Simulation summary

Compound; Space group; Functional; Result
tetragonal HfTa₂Ru₃; P4/mmm, #123; DFT (r2SCAN); "states at the Fermi level per eV per atom of its element (Hf 5d) 0.37; states at the Fermi level per eV per atom of its element (Ta 5d) 0.97; states at the Fermi level per eV per atom of its element (Ru 4d) 0.71"
rhombohedral Pd₄Pt; R3̄m, #166; DFT (r2SCAN); "states at the Fermi level per eV per atom of its element (Pd 4d) 1.43; states at the Fermi level per eV per atom of its element (Pt 5d) 1.40"
AgIn5O8; F-43m; DFT (r2SCAN); "states at the Fermi level per eV per atom of its element (Ag 4d) 1.04; states at the Fermi level per eV per atom of its element (In 5s) 0.002; states at the Fermi level per eV per atom of its element (In 5p) 0.004; states at the Fermi level per eV per atom of its element (O 2p) 0.098"
Cu2Au6Ge; C2/m; DFT (r2SCAN); "states at the Fermi level per eV per atom of its element (Cu 3d) 0.11; states at the Fermi level per eV per atom of its element (Au 5d) 0.099; states at the Fermi level per eV per atom of its element (Ge 4s) 0.092; states at the Fermi level per eV per atom of its element (Ge 4p) 0.52"
Ca3Au4Sn; R-3m; DFT (r2SCAN); "states at the Fermi level per eV per atom of its element (Ca 3d) 0.42; states at the Fermi level per eV per atom of its element (Au 5d) 0.052; states at the Fermi level per eV per atom of its element (Sn 5s) 0.035; states at the Fermi level per eV per atom of its element (Sn 5p) 0.76"
tetragonal TaWMo; I4mm, #107; DFT (r2SCAN); "states at the Fermi level per eV per atom of its element (Ta 5d) 0.29; states at the Fermi level per eV per atom of its element (W 5d) 0.26; states at the Fermi level per eV per atom of its element (Mo 4d) 0.24"
monoclinic LiEuAsS₃; P2₁/c, #14; DFT (r2SCAN); "states at the Fermi level per eV per atom of its element (Eu 5d) 0.007; states at the Fermi level per eV per atom of its element (Eu 4f) 1.02; states at the Fermi level per eV per atom of its element (As 4s) 0.001; states at the Fermi level per eV per atom of its element (As 4p) 0.005; states at the Fermi level per eV per atom of its element (S 3p) 0.006"
tetragonal PtCu₁₅Zn₄; P4/mmm, #123; DFT (r2SCAN); "states at the Fermi level per eV per atom of its element (Pt 5d) 0.22; states at the Fermi level per eV per atom of its element (Cu 3d) 0.097; states at the Fermi level per eV per atom of its element (Zn 3d) 0.007"
monoclinic Ca₂C₂H; C2/c, #15; DFT (r2SCAN); "states at the Fermi level per eV per atom of its element (Ca 3d) 0.51; states at the Fermi level per eV per atom of its element (C 2p) 0.27; states at the Fermi level per eV per atom of its element (H 1s) 0.005"
hexagonal GdRh₅; P6/mmm, #191; DFT (r2SCAN); "states at the Fermi level per eV per atom of its element (Gd 5d) 0.31; states at the Fermi level per eV per atom of its element (Gd 4f) 0.034; states at the Fermi level per eV per atom of its element (Rh 4d) 1.21"
tetragonal LaPd₉Bi₂; P4/mmm, #123; DFT (r2SCAN); "states at the Fermi level per eV per atom of its element (La 5d) 0.20; states at the Fermi level per eV per atom of its element (La 4f) 0.039; states at the Fermi level per eV per atom of its element (Pd 4d) 0.26; states at the Fermi level per eV per atom of its element (Bi 6s) 0.026; states at the Fermi level per eV per atom of its element (Bi 6p) 0.69"
monoclinic AgZnGa₆; C2/m, #12; DFT (r2SCAN); "states at the Fermi level per eV per atom of its element (Ag 4d) 0.058; states at the Fermi level per eV per atom of its element (Zn 3d) 0.014; states at the Fermi level per eV per atom of its element (Ga 4s) 0.076; states at the Fermi level per eV per atom of its element (Ga 4p) 0.30"